| Compound | Symmetry | System | Method | Remark | Result | experimental value |
|---|---|---|---|---|---|---|
| β-gallium oxide | - | F–F defect pair (FO–FO) | HSE06 | at or just beyond a band edge in HSE06 | transition level (2+/0) above Ev 4.28 eV; transition level (2+/0) below Ec -0.10 eV | - |
| CaRuO4 | Pbcn | (111) face, half a plane of O termination above O, half a plane of O and 2 O | r2SCAN | - | out-of-plane displacement of outer oxygen atoms (positive away from the slab centre) -0.31 Å | - |
| Zn2SnSe4 | I-4 | Se self-interstitial (Se_i) | HSE06 | further charges may be stable | transition level (2+/0) above Ev 0.58 eV; transition level (2+/0) below Ec 1.19 eV | - |
| HoZn2 | Imma | (001) face, 2 Zn termination above Ho | r2SCAN | - | γ_surf 1.5 J/m² | - |
| BaCuScSeS2 | Cmcm | (130) face, Cu termination above Ba | r2SCAN | - | calculated Eg,surf 0.97 eV | - |
| h-BN | P63/mmc | Be on B's site | DD-RSH-CAM | further charges may be stable | FWHM at 300 K of the luminescence from electron capture by a centre of charge 0 0.70 eV | - |
| NaLuP2S6 | P-1 | (101) face, S termination above S and S, from the bulk band edges | r2SCAN | - | ionisation energy 6.3 eV | - |
| HfTiO4 | I41/a | (101) surface, ending in O over Hf | r2SCAN | - | γ_surf 1.5 J/m² | - |
| Ba4Ru3O10 | Cmce | neutral O vacancy, site 8f at 0 0.23 0.35, O-rich | r2SCAN | - | formation energy before relaxation 3.99 eV; variation of the total magnetic moment 0.0 μ_B | - |
| Fe3Ga4 | C2/m | (110) surface, ending in half a plane of Fe over half a plane of Fe and Ga | r2SCAN | - | out-of-plane displacement of outer iron atoms (positive away from the slab centre) -1.72 Å | - |
| β′-gadolinium molybdate | - | neutral vacant Mo site (VMo), Wyckoff position 4c at (0.01, 0.21, 0.38), Mo-rich limit | r2SCAN | - | formation energy E_f 11.6 eV | - |
| hexagonal plutonium trihydride | P63/mmc | (10-11) face, H termination above 2 H, from the bulk band edges | HSE06 | - | CBM depth below vacuum 4.0 eV | - |
| alpha-molybdenum trioxide | - | (100) face, O termination above Mo, from the bulk band edges | HSE06 | - | CBM depth below vacuum 6.3 eV | MoO3 (Pnma): electron affinity = 6.4 eV |
| CuGaTeS | Cc | F on the Te site (FTe), growth conditions giving the lowest defect formation energy | r2SCAN with HSE06 band edges | - | energy of formation for net charge +1 with the electron chemical potential at the VBM 0.87 eV; energy of formation for net charge 0 with the electron chemical potential at the VBM 1.95 eV; energy of formation for net charge -1 with the electron chemical potential at the VBM 2.79 eV | - |
| BaSeF6 | R-3m | (11-20) face, 2 F termination above BaSeF2, from the bulk band edges | HSE06 | - | ionisation energy 7.5 eV | - |
| RbYS2 | R-3m | (0001) face, half a plane of Rb termination above S, from the bulk band edges | HSE06 | - | ionisation energy 2.2 eV | - |